Computed values

compound & functional & adsorption energy E_ads of the O added between 1/2 and 1 ML [eV] \\
\hline
O-covered Pt monolayer on Pt/Pd(111) under a strain of +4% & r²SCAN (four layers) & -0.1 \\